Formula; System; Method; Remark; E_seg relative to a substitutional site in bulk Rh (negative if bound) [eV]
Cu at the Σ11 (113)[1-10] symmetric tilt grain boundary in fcc Rh; substituting on the most open Rh site, one solute atom per 0.84 nm²; r²SCAN; this method missed its lab check; -0.09
W at the Rh(111)/α-quartz SiO₂(0001) coincidence interface with O-terminated SiO₂; substitution at the most compressed Rh site, coverage one solute per 0.81 nm², 13 and 4 surface cells matched, relative rotation 13.9°, SiO₂ strained -1.5% and -1.5%; r²SCAN; "not checked against measurements; an idealized interface, with no sites tried inside the SiO2"; -1.13
fluorine at the coincidence-lattice interface of rhodium (111) with the titanium-terminated (111) face of TiN; most stable interstitial site, one solute atom per 1.00 nm², matched at 16:13 surface cells, rotated by 13.9°, TiN strained by -0.4% and -0.4%; r²SCAN; "not checked against measurements; an idealized interface, with no sites tried inside the TiN"; -2.27
Cl at the Rh(111)/TaN(0001) coincidence interface with N-terminated WC-type TaN; substitution at the most open Rh site, coverage one solute per 1.00 nm², 16 and 13 surface cells matched, relative rotation 13.9°, TaN strained 1.5% and 1.5%; r²SCAN; "not checked against measurements; an idealized interface, with no sites tried inside the TaN"; -0.05